DFT results

When Hf0.5Zr0.5O2 (polar orthorhombic Pca2₁) doped with Gd on 6.25% of the cation sublattice and charge-balanced by vacancies on 1.56% of O sites ((111) film at 0% biaxial strain, one quasi-random Hf15Zr15Gd2O63 cell, uniform polarization reversal with the polar and spacer layers swapping roles) is calculated with HSE06 on r²SCAN+rVV10 geometries (remark: 4f levels left out), the calculated E_gap (at the transition state) is 5.18 eV.